First-principles data

formula	space group	theory	spin Hall conductivity in HSE06 [ħ/e S/cm]	spin Hall conductivity in HSE06 with the spin along its own flow [ħ/e S/cm]
LaIr2Sn2	P4/nmm, No. 129	HSE06, intrinsic part, bands filled at 300 K	226	103
Ca3ThTl2Pb6	P-3m1	HSE06, intrinsic part, bands filled at 300 K	613	302
Bi4Te	P3m1, No. 156	HSE06, intrinsic part, bands filled at 300 K	771	181
Li3Rh	Fm-3m, No. 225	HSE06, intrinsic part, bands filled at 300 K	399	0
Pt5SbSe3	Pc, No. 7	HSE06, intrinsic part, bands filled at 300 K	201	413
Bi6ZrTe5	P-3m1	HSE06, intrinsic part, bands filled at 300 K	203	145